First-principles data

formula, space group, functional, lattice constant a [Å], b lattice parameter [Å], c [Å], density ρ [g/cm^3], average nearest-neighbor distance [Å], angle β between the conventional lattice vectors a and c [deg]
intermetallic Ba3Ag2Sn2, No. 12, DFT-r2SCAN, 12.57, 5.031, 8.399, 5.747, 3.162, 109.7